DFT results

RPBE//rev-vdW-DF2 predicts that surface decomposition of SiCl2I2* to SiCl2I* + I* on the Si termination of tetragonal-phase MoSi2(112) (remark: an adsorbate has partly split; the reactant is unbound in this method, so this means little) has an activation energy from the adsorbed reactant of 0.02 eV.
r2SCAN+rVV10//rev-vdW-DF2 gives Co(CH2CCH2)* → Co* + CH2CCH2* on the Co(0001) surface (remark: the same calculation in rev-vdW-DF2 missed its lab check; the program warned about an electronic state) an activation energy from the adsorbed reactant of 0.69 eV.
RPBE//rev-vdW-DF2 gives scission of CH3C(C)O* into CH3CC* and O* on Si-terminated MnP-type RhSi(011) (cell axes ordered b < a < c) an activation energy from the adsorbed reactant of 1.46 eV.
RPBE//rev-vdW-DF2 gives surface decomposition of SiFI2* to SiI2* + F* on the Si termination of TaSi2(10-12) an activation energy from the adsorbed reactant of 0.57 eV.
rev-vdW-DF2 gives the reaction AlH(iPr-amd)* → Al(iPr-amd)* + H* on Al/Ni-terminated NiAl(110) (iPr-amd: N,N'-diisopropylacetamidinate) (remark: this method missed its lab check) an activation energy from the adsorbed reactant of 0.11 eV.
rev-vdW-DF2 gives the reaction CH3N(CH2)CH3* → CH3N(CH)CH3* + H* on Ru(0001) (remark: this method missed its lab check) an activation energy from the adsorbed reactant of 0.34 eV.
rev-vdW-DF2 predicts that the reaction Al(hfac)(CH3)* → Al(hfac)* + CH3* on Rh(211) (hfac: hexafluoroacetylacetonate) (remark: this method missed its lab check) has an activation energy from the adsorbed reactant of 0.04 eV.
RPBE//rev-vdW-DF2 gives the reaction CF3* → CF2* + F* on W(110) (remark: further bonds break past the saddle; the top lies below the separated reactants or products) an activation energy from the adsorbed reactant of -0.02 eV.
RPBE//rev-vdW-DF2 gives the surface reaction CH3CC_ads → CH2CC_ads + H_ads on single-crystal Mo(110) an activation energy from the adsorbed reactant of 0.83 eV.
RPBE//rev-vdW-DF2 gives the reaction Ti(C6H6)(NH2)* → Ti(C6H6)* + NH2* on N/Ti-terminated TiN(100) an activation energy from the adsorbed reactant of 1.38 eV.
RPBE//rev-vdW-DF2 predicts that CH3CH* dissociation into CH3* and CH* on Ir(111) has an activation energy from the adsorbed reactant of 0.97 eV.
optB88-vdW//rev-vdW-DF2 predicts that scission of CH3CH(O)CH2NC* into CH2CH(O)CH2NC* and H* on the (100) face of the δ phase of Ni2Si terminated by Ni (axes b < a < c) (remark: the same calculation in rev-vdW-DF2 missed its lab check) has an activation energy from the adsorbed reactant of 1.03 eV.
r2SCAN+rVV10//rev-vdW-DF2 gives the surface reaction CH4_ads → CH3_ads + H_ads on single-crystal Pt(111) (remark: the same calculation in rev-vdW-DF2 missed its lab check) an activation energy from the adsorbed reactant of 0.57 eV and a transition-state energy relative to the gas-phase reactant of 0.36 eV.
rev-vdW-DF2 predicts that the reaction CH3CH(CH3)NH2* → CH3CH(CH3)NH* + H* on Si-terminated CoSi2(111) (remark: this method missed its lab check) has an activation energy from the adsorbed reactant of 0.91 eV and a transition-state energy relative to the gas-phase reactant of -0.34 eV.
optB88-vdW//rev-vdW-DF2 gives the reaction AlH(Cp)* → AlH* + (Cp)* on Al-terminated Al3Ta(110) (remark: the same calculation in rev-vdW-DF2 missed its lab check; the saddle has no imaginary mode on a rigid slab) an activation energy from the adsorbed reactant of 0.70 eV.
optB88-vdW//rev-vdW-DF2 predicts that the reaction CH3* → CH2* + H* on Al-terminated θ-CuAl2(001) precovered with 8.2 CH3 per nm² (lateral cell area: 1.46 nm²) (remark: the same calculation in rev-vdW-DF2 missed its lab check on clean surfaces' barriers; the surface itself rearranges; the layer rearranges into a higher form than its reference, and a lower one may exist) has an activation energy from the adsorbed reactant of 1.74 eV, a reverse barrier referenced to the products adsorbed separately of 1.73 eV and an ETS(covered) − ETS(clean), both relative to the gas phase of 1.23 eV.
r2SCAN+rVV10//rev-vdW-DF2 gives the reaction Ru(Me-amd)* → Ru(CH3NC(CH3)NCH2)* + H* on Ru/Si-terminated CsCl-type RuSi(110) (Me-amd: N,N'-dimethylacetamidinate) (remark: the same calculation in rev-vdW-DF2 missed its lab check) an activation energy from the adsorbed reactant of 0.91 eV.
optB88-vdW//rev-vdW-DF2 gives the surface reaction cyclo[CH(SiI)CHCHCHCH](ads) → cyclo[CH(Si)CHCHCHCH](ads) + I(ads) on PtSi(011) (Si termination, b < a < c setting) (remark: the same calculation in rev-vdW-DF2 missed its lab check; the saddle has no imaginary mode on a rigid slab) an activation energy from the adsorbed reactant of 0.52 eV.
RPBE//rev-vdW-DF2 gives the dissociation of adsorbed CH3CH(CH3)CH3 into adsorbed CH3CH(CH2)CH3 and H on the Al/Rh-terminated RhAl(110) surface (remark: the reactant is unbound in this method, so this means little) an activation energy from the adsorbed reactant of 1.06 eV.
rev-vdW-DF2 predicts that surface decomposition of SiHI* to SiI* + H* on the Si termination of NiSi2(111) (remark: this method missed its lab check) has an activation energy from the adsorbed reactant of 0.30 eV.
optB88-vdW//rev-vdW-DF2 predicts that the reaction CH3C* → CH2C* + H* on Si-terminated IrSi(011) (axes b < a < c) (remark: the same calculation in rev-vdW-DF2 missed its lab check) has an activation energy from the adsorbed reactant of 0.85 eV.
rev-vdW-DF2 gives the reaction Zn(C2H5)(dmap)* → Zn(dmap)* + C2H5* on Ni(111) (dmap: 1-dimethylamino-2-propoxide) (remark: this method missed its lab check) an activation energy from the adsorbed reactant of 0.29 eV and a transition-state energy relative to the gas-phase reactant of -2.02 eV.
RPBE//rev-vdW-DF2 predicts that the reaction Ti(N(CH3)2)2* → Ti(N(CH3)2)* + N(CH3)2* on Si/Ti-terminated C54-TiSi2(131) (axes a < b < c) has an activation energy from the adsorbed reactant of 1.66 eV.
optB88-vdW//rev-vdW-DF2 predicts that the dissociation of adsorbed SiF4 into adsorbed SiF3 and F on the Si/Ti-terminated Ti5Si3(0001) surface (remark: the same calculation in rev-vdW-DF2 missed its lab check; the program warned about an electronic state; the barrier may be too low, as DFT didn't follow the whole path) has an activation energy from the adsorbed reactant of 0.10 eV and a transition-state energy relative to the gas-phase reactant of -1.39 eV.